Calculated properties

According to r2SCAN+rVV10, a free-standing Hf$_{0.5}$Zr$_{0.5}$O$_{2}$ slab (parent phase: polar orthorhombic Pca21, orientation: (111), cation layers: 4) (polarization along the c axis, alternating Hf/Zr layers, per 45 Å² surface cell: 4 adsorbed H$_{2}$O per side, 1 H⁺ moved from the positive to the negative side) (remark: not checked against measurements) has a projection of the mid-slab polar displacement onto its bulk direction, normalized by the bulk magnitude of 109 %, a mid-film cation–anion polar displacement (in-plane magnitude) of 0.256 Å and a polar cation shift u$_{⊥}$ w.r.t. anions (film center, toward the + face) of 0.184 Å.
At the r2SCAN+rVV10 level, a free-standing HfO$_{2}$ slab (parent phase: polar orthorhombic Pca21, orientation: (100), cation layers: 3) (bulk polarization along c, pristine surfaces) (remark: not checked against measurements; it may have no barrier to the lower form; only metastable) shows a projection of the mid-slab polar displacement onto its bulk direction, normalized by the bulk magnitude of 85 %, a mid-film cation–anion polar displacement (in-plane magnitude) of 0.245 Å and a magnitude of the out-of-plane cation–anion polar displacement at the film center of 0.000 Å.